Calculated properties

compound & symmetry & case & theory & remark & result \\
\hline
wurtzite ZnO & P6$_3$mc & S$_{O}$, neutral, 1e20 defects/cm³, averaged over directions & r2SCAN + T-matrix and Boltzmann transport & this method missed its lab check & κ$_L$ (300 K, defect mass perturbation only) 47.6 W/(m K); LTC at 300 K with the defect modelled solely by changes in interatomic force constants 41.1 W/(m K) \\
gaseous GaMe2(iPr) & - & name: isopropyldimethylgallium & CCSD(T)//ωB97X-D3(BJ) & not checked against measurements; the ion is at best metastable & adiabatic electron affinity E$_{ea}$ 0.02 eV; vertical detachment energy of the anion 0.75 eV \\
thermal ALD cycle Rh(CH$_2$CHCH$_2$)$_3$ / purge / H$_2$O / purge for Rh on Rh(211) & - & doses: 10 Pa for 2 s then 100 Pa for 10 s, with 5 s purges & a mean-field microkinetic model on RPBE//rev-vdW-DF2 (worse than guessing on published processes) & this model missed its lab check; every site acts as a step edge in the model; the precursor already loosens a ligand as it lands; the model has no sink for the precursor's carbon, so any that stays limits growth; self-limited growth & net Rh gain per ALD cycle at a substrate temperature of 300 °C 1.6 atoms/nm²; net Rh gain per ALD cycle at a substrate temperature of 400 °C 1.3 atoms/nm² \\
Al(CH$_3$CH(CH$_2$)CH$_3$)3F* → Al(CH$_3$CH(CH$_2$)CH$_3$)3* + F* on the Al/Rh-terminated RhAl(110) surface & - & - & rev-vdW-DF2 & this method puts whole depositions too far uphill & energy change of the surface reaction, each species adsorbed on its own 0.59 eV \\
splitting of chemisorbed COH into adsorbed CO and a hydrogen adatom on Al-terminated RuAl(100) & - & - & harmonic transition-state theory on RPBE//rev-vdW-DF2 & - & decadic logarithm of the forward rate coefficient in s⁻¹ at 200 °C 5.0; decadic logarithm of the forward rate coefficient in s⁻¹ at 300 °C 6.4; decadic logarithm of the forward rate coefficient in s⁻¹ at 400 °C 7.4; log10 of the reverse reaction rate per site in s⁻¹ at unit coverages and 300 °C -6.9 \\
isolated Mo(ads) at step B (triangular microfacet) of Ir(111) & - & - & PBEsol & - & E$_{step}$ − E$_{terrace}$ (adatom at the lower step edge) -1.002 eV \\
rock-salt MgO & - & Zn$_{i}$, in the lowest form on its migration path & HSE06 & not checked against measurements & relaxation volume at charge +2, Fermi level at the top of the valence band 23.9 Å³; charge-state +2 relaxation volume, Fermi level pinned to the conduction band edge 44.6 Å³ \\
Si(110), with one H on each top Si atom, after replacing 2.4 H per nm² by Br & - & reaction H(surface) + 1/2 Br2(g) → Br(surface) + 1/2 H2(g), 1.25 nm² cell & rev-vdW-DF2//r2SCAN+rVV10 & r2SCAN+rVV10 missed its lab check on metals & coverage-averaged reaction energy, 0 → this coverage -1.32 eV \\